Simulation summary

At the DFT (r2SCAN) level, Mn₂LaGe₂ in I4/mmm shows a modulus of rigidity (G) of 56 GPa and a modulus of elasticity in tension of 137 GPa.

At the the study of a defect (r2SCAN, against HSE06's band edges) level, interstitial Al in SnWO4 in Pnna shows a defect formation energy E_f (E_F at midgap, most favorable chemical potentials) of 1.32 eV and an energy to form the interstitial from its elemental reservoir at a mid-gap Fermi level of -2.76 eV.

According to DFT (r2SCAN), a (001)-oriented Al₃Mn₂Si₂ surface in Cm has a r2SCAN molecular adsorption energy of N₂ of -1.65 eV.

According to RPBE, a (100)-oriented neodymium diselenide surface in P2₁/c has a RPBE ΔE_ads(*C) of 5.37 eV.

At the DFT (r2SCAN) level, a (111)-oriented AgSmAs₂ surface in Pnma shows an E_surf of 0.96 J/m².

According to hybrid DFT (HSE06), ZnBa₂O₃ in C2/c has a calculated band-gap energy of 4.44 eV.

According to DFT-PBEsol, Bi₂BaO₆ in P3̄1m has a bulk modulus B_0 of 75 GPa.

At the hybrid DFT (HSE06) level, RhFeSr₃O₆ in R3̄c shows a calculated direct band gap of 2.69 eV and a calculated energy gap including spin-orbit interaction of 2.64 eV.

At the hybrid DFT (HSE06) level, Au₂CaO₄ in I4₁/a shows a calculated direct band gap of 3.35 eV.

According to hybrid DFT (HSE06), LaCd3As3 in Ama2 has a calculated band-gap energy of 0.96 eV.

At the DFT (r2SCAN) level, Sc3Se2S in Immm shows an E_form of -1.91 eV atom⁻¹.

According to DFT (r2SCAN), Au₂Sr₅O₈ in I4/mmm has a density ρ of 7.07 g/cm³, an energy relative to competing phases of -32 meV per atom and a cohesive energy per atom of 4.77 eV atom⁻¹.